DFT results

- Y2MoO5 [No. 62]: r2SCAN+U mean electron mass 2.10 m_e
- Cs2RhCl2F4 [No. 139]: r2SCAN mean electron mass 49.00 m_e
- CsPuWO6 [No. 74]: r2SCAN mean electron mass 21.00 m_e
- silica [No. 74]: r2SCAN mean electron mass 0.69 m_e; vs lab value: SiO2 (amorphous): electron mass 0.5 m_e (film, tunnelling effective mass, thermally grown thin oxide, Fowler-Nordheim tunnelling)
- KAgMnCl4 [P21/m]: r2SCAN+U+rVV10 mean electron mass 0.48 m_e
- C5H4N2O3S2 [No. 2]: r2SCAN+rVV10 mean electron mass 2.20 m_e
- Ag3SbBr2F6 [No. 12]: r2SCAN mean electron mass 0.45 m_e
- barium trisulfide [No. 113]: r2SCAN+rVV10 mean electron mass 0.78 m_e
- PbYF5 [No. 15]: r2SCAN mean electron mass 0.81 m_e
- Li3Ru2O6 [No. 12]: r2SCAN mean electron mass 3.60 m_e
- Rb3K3CoF8 [No. 166]: r2SCAN+U mean electron mass 0.64 m_e
- C9H15N3O6S [P-1]: r2SCAN+rVV10 mean electron mass 3.60 m_e